| formula | system | functional | remark | result |
|---|---|---|---|---|
| interstitial O in amorphous In2O3 | at a site where it rests at charge 0 as a peroxide ion, with O bonded to In at 2.13 Å, In at 2.21 Å, and O bonded to In at 2.18 Å, In at 2.28 Å | DFT-HSE06 | a learned potential made the glass; not checked against measurements, and a related check on crystals missed; the RPA puts such levels lower in energy; one site in one model | E$_{CBM}$ - E(0/2-) 0.31 eV |
| O-site N in amorphous In-Zn mixed oxide ([In]:[Zn] = 2:1) | at an O site originally bonded to Zn at 1.98 Å, In at 2.12 Å, In at 2.12 Å, In at 2.59 Å | HSE06 (relaxed in HSE06) | a learned potential made the glass; not checked against measurements, and a related check on crystals missed; one site in one model | E$_{CBM}$ - E(1+/0) 0.50 eV; E$_{CBM}$ - E(0/1-) 0.59 eV; E(1+/1-) - E$_{VBM}$ 1.42 eV; E(1+/0) - E$_{VBM}$ 1.47 eV; E(0/1-) - E$_{VBM}$ 1.38 eV |